compound	case	theory	remark	principal ²⁹Si hyperfine value (smallest in size) [MHz]	principal ²⁹Si hyperfine value (middle in size) [MHz]	principal ²⁹Si hyperfine value (largest in size) [MHz]
Si	C(Si)–Pt(Si) pair, charge -1, spin 1/2, about Cs symmetry, nucleus: Si with 4 Si at 2.35 to 2.37 Å, 5.96 Å from the atom with the most spin, mean of 2 alike	HSE06	the isotropic part lacks core polarization	-20.2	-20.7	-27.0